We ran PBEsol on MgB2GeO6 (R-3) ((11-20) in-plane biaxial strain of +1.5%) and found that its static dielectric constant is 9.
We ran PBEsol on AgAlS2 (R-3m) and found that its static dielectric constant is 10.
When NaAg3HfS4 (P-43m) (+1.12% shear strain between [001] and [110]) is calculated with PBEsol, the static dielectric constant is 7.
When MgZnSb2O7 (C2) is calculated with PBEsol, the static dielectric constant is 11.
When Li3NbS3Te (R3m) (+2% biaxial strain in the (0001) plane, other dimensions held) is calculated with PBEsol, the static dielectric constant is 5.
We ran PBEsol on orthorhombic LaScO3 (Pnma) and found that its static dielectric constant is 31. In experiments on LaScO3 (Pnma), the static permittivity is 30 (298 K).
When CuSc2AsS2 (I-4m2) is calculated with N12 (remark: doubtful), the static dielectric constant is 13.
When Al5As3Sb2 (R3m) is calculated with PBEsol (remark: doubtful), the static dielectric constant is 13.
We ran PBEsol on Hf2N2Se (Immm) and found that its static dielectric constant is 25.
When Sr3CdIn6O12Te (R3m) is calculated with r2SCAN, the static dielectric constant is 9.
We ran PBEsol on RbMg4SbBi2 (P4/mmm) (remark: doubtful) and found that its static dielectric constant is 18.
When Mg2Cd3SSe4 (Imm2) is calculated with PBEsol (remark: doubtful), the static dielectric constant is 9.